Computed values

formula  symmetry  case  functional  result
Ta6Ru5Rh  -  thin (100)-oriented layer, about 12 Å thick ({110} on the underlying tetragonal axes), with Mn for the outermost Ru  HSE03  DOS within ~0.2 eV of E_F 0.614 states/eV per atom; spin polarisation of the electronic states near the Fermi level -15.36 %; largest local spin magnetic moment μ_spin 4.128 Bohr magnetons
tetragonal CaLa2Pd2  P4/mbm, tetragonal  (101) surface plane, 12.7 Å film  WC  DOS within ~0.2 eV of E_F 0.921 states/eV per atom
NiTeS2  R-3m  (11-20) surface, 6.8 Å film  LDA  DOS within ~0.2 eV of E_F 0.695 states/eV per atom
monoclinic RhPt2Bi4  C2/m, monoclinic  -  r2SCAN+D3(BJ)-ATM  DOS within ~0.2 eV of E_F 0.469 states/eV per atom
Nb2Ni  I4/mcm  -  HSE06  DOS within ~0.2 eV of E_F 0.867 states/eV per atom
tetragonal SrRuSn3  I4mm, tetragonal  (100) surface plane, 9.6 Å film  HSE06  DOS within ~0.2 eV of E_F 0.524 states/eV per atom
tetragonal LaNi4Zn2  I4/mmm, tetragonal  (101) surface plane, 11.7 Å film  PBEsol  DOS within ~0.2 eV of E_F 0.670 states/eV per atom
monoclinic TaAu5  C2/m, monoclinic  -  r2SCAN  DOS within ~0.2 eV of E_F 0.426 states/eV per atom
Rh5Ni  P4/mmm  -  PBEsol  DOS within ~0.2 eV of E_F 1.468 states/eV per atom; G_H 156.1 GPa; Young's modulus E in the Hill approximation 395.9 GPa; elastic stiffness coefficient c11 507.6 GPa; elastic stiffness coefficient c12 141.1 GPa; elastic stiffness coefficient c13 213.3 GPa
hexagonal Hf2As  P-62m, hexagonal  (10-10) surface plane, 6.2 Å film  r2SCAN+SOC  DOS within ~0.2 eV of E_F 0.721 states/eV per atom
Ta3Ge2  P4/mbm  (100) surface, 6.8 Å film  PBEsol  DOS within ~0.2 eV of E_F 0.905 states/eV per atom
trigonal Y3AuZn2  P-3m1, trigonal  -  PBEsol  DOS within ~0.2 eV of E_F 0.804 states/eV per atom; G_H 32.70 GPa; Young's modulus E in the Hill approximation 85.87 GPa; elastic stiffness coefficient c11 126.5 GPa; elastic stiffness coefficient c12 55.30 GPa; elastic stiffness coefficient c13 49.65 GPa
VMo  Pm-3m  (110) surface, 6.4 Å film  vdW-DF3-opt2  DOS within ~0.2 eV of E_F 1.294 states/eV per atom
tetragonal CeRu2P2  I4/mmm, tetragonal  (100) surface plane, 8.0 Å film  HSE06  DOS within ~0.2 eV of E_F 0.569 states/eV per atom
trigonal TiTaW  P3m1, trigonal  (11-20) surface plane, 9.0 Å film  HSE06  DOS within ~0.2 eV of E_F 0.752 states/eV per atom
rhombohedral LaScSe2  R-3m, rhombohedral  (11-20) surface plane, 11.9 Å film  r2SCAN  DOS within ~0.2 eV of E_F 0.528 states/eV per atom